An O atom (bonded to 1 Ga and 2 Zn; 3.14 Å from the defect) at an O vacancy holding one H (charge +1; as H on metal; the missing O was bonded to 1 Ga and 3 Zn; nearest metals Ga at 1.8 Å, Zn at 2.1 Å, Zn at 2.6 Å, Zn at 2.8 Å and Ga at 3.2 Å) in amorphous Ga-Zn oxide (Ga:Zn = 1:5) was studied in DFT (r2SCAN) (remark: not checked against measurements; a learned potential made the glass; without the cell's charged background, about 0.2 eV higher per unit of positive charge; with the core hole its sign may differ), where its O 1s binding energy shift without final-state effects, relative to the O average in the defect-free film equals -0.24 eV and its initial-state O 1s core-level shift (CLS) from the same atom's binding energy in the pristine structure equals -0.05 eV.
An O atom (neighbours Ga at 1.87 Å (which has 4 O), Ga at 1.88 Å (4 O), Ga at 1.91 Å (3 O); 2.73 Å from the defect) at interstitial H (charge -1; as H on metal; nearest metals Ga at 1.6 Å, Zn at 2.2 Å, Zn at 2.8 Å, Ga at 2.9 Å and Ga at 3.0 Å) in amorphous Ga-Zn mixed oxide with a molar Ga-to-Zn ratio of 5:1 was studied in DFT (r2SCAN) (remark: not checked against measurements; a learned potential made the glass; usually not the lowest form at this charge; without the cell's charged background, about 0.2 eV higher per unit of positive charge; with the core hole its sign may differ), where its O 1s binding energy shift without final-state effects, relative to the O average in the defect-free film equals 0.68 eV and its initial-state O 1s core-level shift (CLS) from the same atom's binding energy in the pristine structure equals -0.26 eV.
Within DFT (r2SCAN), an O atom (bonded to 1 In and 3 Zn; 1.94 Å from the defect) at interstitial H (charge -1; as a hydroxyl; nearest metals Zn at 2.4 Å, Zn at 2.5 Å, Zn at 2.7 Å, Zn at 2.8 Å and In at 2.8 Å) in amorphous In-Zn mixed oxide with a molar In-to-Zn ratio of 1:5 (remark: not checked against measurements; a learned potential made the glass; it may ionize in a larger cell; metals trap two of the electrons, and in HSE06 such forms are almost never as stable as charge +1; includes a lasting rearrangement of the glass; without the cell's charged background, about 0.2 eV higher per unit of positive charge; with the core hole its sign may differ) is found to have an O 1s binding energy shift without final-state effects, relative to the O average in the defect-free film of 0.42 eV and an initial-state O 1s core-level shift (CLS) from the same atom's binding energy in the pristine structure of 0.38 eV.
An O atom (bonded to 1 In and 2 Ga; to 2 In and 1 Ga without the defect; 1.89 Å from the defect) at an O vacancy (charge 0; the missing O was bonded to 3 Ga; nearest metals Ga at 1.5 Å, Ga at 1.6 Å, Ga at 2.6 Å, In at 3.1 Å and Ga at 3.4 Å) in amorphous In-Ga mixed oxide with a molar In-to-Ga ratio of 1:2 was studied in DFT (r2SCAN) (remark: not checked against measurements; a learned potential made the glass; with the core hole its sign may differ), where its O 1s binding energy shift without final-state effects, relative to the O average in the defect-free film equals -0.55 eV and its initial-state O 1s core-level shift (CLS) from the same atom's binding energy in the pristine structure equals -0.27 eV.
An O atom (neighbours Ga at 1.84 Å (which has 4 O), In at 2.18 Å (6 O), In at 2.20 Å (5 O); 2.19 Å from the defect) at an O vacancy (charge +2; the missing O was bonded to 2 In and 1 Ga; nearest metals In at 2.0 Å, In at 2.1 Å, Ga at 2.4 Å, In at 2.9 Å and Ga at 3.4 Å) in amorphous In-Ga oxide (In:Ga = 2:1) was studied in DFT (r2SCAN) (remark: not checked against measurements; a learned potential made the glass; includes a lasting rearrangement of the glass; without the cell's charged background, about 0.2 eV higher per unit of positive charge; with the core hole its sign may differ), where its O 1s binding energy shift without final-state effects, relative to the O average in the defect-free film equals 0.27 eV and its initial-state O 1s core-level shift (CLS) from the same atom's binding energy in the pristine structure equals 0.39 eV.
Within DFT (r2SCAN), an O atom (bonded to 3 Ga; 3.68 Å from the defect) at an O vacancy holding two H (charge 0; as two H on metals; the missing O was bonded to 1 In, 1 Ga and 2 Zn; nearest metals Zn at 1.9 Å, Zn at 2.0 Å, In at 2.2 Å, Ga at 2.3 Å and Ga at 3.6 Å) in a-InGaZnO (In:Ga:Zn = 1:4:1) (remark: not checked against measurements; a learned potential made the glass; includes a lasting rearrangement of the glass; with the core hole its sign may differ) is found to have an O 1s binding energy shift without final-state effects, relative to the O average in the defect-free film of -0.19 eV and an initial-state O 1s core-level shift (CLS) from the same atom's binding energy in the pristine structure of -0.47 eV.
An O atom (bonded to 1 In and 2 Ga; 2.95 Å from the defect) at an O vacancy holding one H (charge +1; as H on metal; the missing O was bonded to 2 Ga and 1 Zn; nearest metals Ga at 1.8 Å, Zn at 2.0 Å, Ga at 2.8 Å, Zn at 3.3 Å and Ga at 3.5 Å) in a-InGaZnO (In:Ga:Zn = 1:3:2) was studied in DFT (r2SCAN) (remark: not checked against measurements; a learned potential made the glass; includes a lasting rearrangement of the glass; without the cell's charged background, about 0.2 eV higher per unit of positive charge; with the core hole its sign may differ), where its O 1s binding energy shift without final-state effects, relative to the O average in the defect-free film equals 0.45 eV and its initial-state O 1s core-level shift (CLS) from the same atom's binding energy in the pristine structure equals -0.07 eV.
Within DFT (r2SCAN), an O atom (bonded to 2 Ga and 1 Zn; 2.62 Å from the defect) at interstitial H (charge -1; as a hydroxyl; nearest metals Zn at 2.2 Å, Zn at 2.5 Å, Ga at 2.7 Å, Ga at 2.8 Å and Ga at 3.0 Å) in amorphous Ga-Zn oxide (Ga:Zn = 1:1) (remark: not checked against measurements; a learned potential made the glass; metals trap two of the electrons; without the cell's charged background, about 0.2 eV higher per unit of positive charge; with the core hole its sign may differ) is found to have an O 1s binding energy shift without final-state effects, relative to the O average in the defect-free film of -0.27 eV and an initial-state O 1s core-level shift (CLS) from the same atom's binding energy in the pristine structure of -0.16 eV.
Within DFT (r2SCAN), an O atom (bonded to 2 In and 1 Ga; 2.36 Å from the defect) at interstitial H (charge +1; as a hydroxyl; nearest metals In at 2.6 Å, In at 2.6 Å, In at 2.6 Å, Ga at 2.7 Å and In at 2.8 Å) in a-InGaZnO (In:Ga:Zn = 3:1:1) (remark: not checked against measurements; a learned potential made the glass; includes a lasting rearrangement of the glass; without the cell's charged background, about 0.2 eV higher per unit of positive charge; with the core hole its sign may differ) is found to have an O 1s binding energy shift without final-state effects, relative to the O average in the defect-free film of 0.33 eV and an initial-state O 1s core-level shift (CLS) from the same atom's binding energy in the pristine structure of -0.20 eV.
An O atom (bonded to 3 Ga; 3.35 Å from the defect) at interstitial H (charge -1; as a hydroxyl; nearest metals Ga at 2.6 Å, Ga at 2.7 Å, Ga at 2.8 Å, Ga at 2.9 Å and Ga at 3.0 Å) in amorphous In-Ga mixed oxide with a molar In-to-Ga ratio of 1:5 was studied in DFT (r2SCAN) (remark: not checked against measurements; a learned potential made the glass; metals trap two of the electrons, and in HSE06 such forms are almost never as stable as charge +1; includes a lasting rearrangement of the glass; without the cell's charged background, about 0.2 eV higher per unit of positive charge; with the core hole its sign may differ), where its O 1s binding energy shift without final-state effects, relative to the O average in the defect-free film equals 0.28 eV and its initial-state O 1s core-level shift (CLS) from the same atom's binding energy in the pristine structure equals 0.31 eV.
Within DFT (r2SCAN), an O atom (bonded to 2 In and 1 Ga; 2.83 Å from the defect) at an O vacancy holding one H (charge +1; as H on metal; the missing O was bonded to 1 In, 2 Ga and 1 Zn; nearest metals Ga at 2.0 Å, Zn at 2.1 Å, In at 2.3 Å, Ga at 2.4 Å and Ga at 3.4 Å) in a-InGaZnO (In:Ga:Zn = 2:3:1) (remark: not checked against measurements; a learned potential made the glass; includes a lasting rearrangement of the glass; without the cell's charged background, about 0.2 eV higher per unit of positive charge; with the core hole its sign may differ) is found to have an O 1s binding energy shift without final-state effects, relative to the O average in the defect-free film of -0.27 eV and an initial-state O 1s core-level shift (CLS) from the same atom's binding energy in the pristine structure of 0.18 eV.
Within DFT (r2SCAN), an O atom (bonded to 3 In and 1 Ga; 3.18 Å from the defect) at an O vacancy holding two H (charge 0; as two H on metals; the missing O was bonded to 2 In and 2 Ga; nearest metals Ga at 2.2 Å, Ga at 2.2 Å, In at 2.3 Å, In at 2.8 Å and In at 3.4 Å) in amorphous In-Ga mixed oxide with a molar In-to-Ga ratio of 1:1 (remark: not checked against measurements; a learned potential made the glass; with the core hole its sign may differ) is found to have an O 1s binding energy shift without final-state effects, relative to the O average in the defect-free film of 0.15 eV and an initial-state O 1s core-level shift (CLS) from the same atom's binding energy in the pristine structure of -0.04 eV.
Within DFT (r2SCAN), an O atom (bonded to 3 In and 1 Zn; to 3 In and 2 Zn without the defect; 2.93 Å from the defect) at an O vacancy (charge +2; the missing O was bonded to 1 In and 3 Zn; nearest metals Zn at 2.2 Å, Zn at 2.4 Å, Zn at 2.4 Å, In at 2.6 Å and Zn at 3.1 Å) in amorphous In-Zn mixed oxide with a molar In-to-Zn ratio of 1:3 (remark: not checked against measurements; a learned potential made the glass; without the cell's charged background, about 0.2 eV higher per unit of positive charge; with the core hole its sign may differ) is found to have an O 1s binding energy shift without final-state effects, relative to the O average in the defect-free film of 0.29 eV and an initial-state O 1s core-level shift (CLS) from the same atom's binding energy in the pristine structure of 0.27 eV.
Within DFT (r2SCAN), an O atom (bonded to 2 In and 1 Zn; to 3 In and 2 Zn without the defect; 3.47 Å from the defect) at an O vacancy holding one H (charge +1; as H on metal; the missing O was bonded to 3 In and 2 Zn; nearest metals Zn at 1.9 Å, In at 2.1 Å, In at 2.5 Å, In at 2.7 Å and Zn at 2.7 Å) in amorphous In-Zn mixed oxide with a molar In-to-Zn ratio of 1:2 (remark: not checked against measurements; a learned potential made the glass; without the cell's charged background, about 0.2 eV higher per unit of positive charge; with the core hole its sign may differ) is found to have an O 1s binding energy shift without final-state effects, relative to the O average in the defect-free film of -0.32 eV and an initial-state O 1s core-level shift (CLS) from the same atom's binding energy in the pristine structure of -0.27 eV.
An O atom (bonded to 4 In; to 3 In without the defect; 3.91 Å from the defect) at an O vacancy (charge +2; the missing O was bonded to 3 In and 1 Ga; nearest metals Ga at 2.3 Å, In at 2.6 Å, In at 2.6 Å, In at 2.6 Å and Zn at 2.7 Å) in amorphous In-Ga-Zn oxide (In:Ga:Zn = 4:1:1) was studied in DFT (r2SCAN) (remark: not checked against measurements; a learned potential made the glass; without the cell's charged background, about 0.2 eV higher per unit of positive charge; with the core hole its sign may differ), where its O 1s binding energy shift without final-state effects, relative to the O average in the defect-free film equals 0.19 eV and its initial-state O 1s core-level shift (CLS) from the same atom's binding energy in the pristine structure equals 0.00 eV.
Within DFT (r2SCAN), an O atom (bonded to 2 In and 2 Zn; 3.20 Å from the defect) at interstitial H (charge -1; as a hydroxyl; nearest metals Zn at 2.6 Å, Zn at 2.6 Å, In at 2.6 Å, In at 2.6 Å and Ga at 2.7 Å) in a-InGaZnO (In:Ga:Zn = 5:1:3) (remark: not checked against measurements; a learned potential made the glass; metals trap two of the electrons, and in HSE06 such forms are almost never as stable as charge +1; includes a lasting rearrangement of the glass; without the cell's charged background, about 0.2 eV higher per unit of positive charge; with the core hole its sign may differ) is found to have an O 1s binding energy shift without final-state effects, relative to the O average in the defect-free film of 0.30 eV and an initial-state O 1s core-level shift (CLS) from the same atom's binding energy in the pristine structure of -0.32 eV.